Simulation summary

- hafnium boride (HfB₂) (P6/mmm), dissolved Cr, rich limits set by the pure elements or spontaneous vacancies, ignoring other compounds: optB86b-vdW on r²SCAN geometries (remark: the same calculation in r2SCAN missed its lab check; may not be converged with the cell's size; this route is in doubt) equilibrium activation energy of diffusion by Hf vacancies, from its most stable site (Hf-rich) 10.00 eV, equilibrium activation energy of diffusion by Hf vacancies, from its most stable site (B-rich) 6.87 eV